First-principles data

amorphous SiO2 with 4.1 Si-CH3 per nm², C atom (in C3H6O2; bonded to 2 O and C, and to C of the surface) of reacted EtCOOH (turned into C4H9O2 (with CH3 from the slab, on Si)), coverage 0.69 per nm²; PBEsol ΔSCF on r²SCAN+rVV10 geometries (remark: its lab check passed, but had no case like this; one small patch, and a learned potential made the glass; other products may be lower); C 1s binding energy (referenced to the vacuum level of the adsorbate-free surface, calibrated to one measured line): 293.05 eV